Simulation summary

Be5Sc [P6/mmm] by rSCAN -> DOS within ~0.2 eV of E<sub>F</sub> 0.258 states/eV per atom